Q: What does r²SCAN+rVV10 give for the polar Pca2₁ phase of Hf<sub>0.25</sub>Zr<sub>0.75</sub>O<sub>2</sub> with 3.12 cat.% Si (σ = 0, Zr<sub>24</sub>Hf<sub>7</sub>SiO<sub>64</sub> SQS (one configuration), homogeneous P reversal through Pbcm, O anions traversing the metal planes) (remark: this method missed its lab check; real films switch at far lower fields)?
A: The intrinsic coercive field from the maximum slope of the switching path, forward is 16.9 MV/cm and the homogeneous-switching coercive field from the path's steepest slope, backward is 17.5 MV/cm.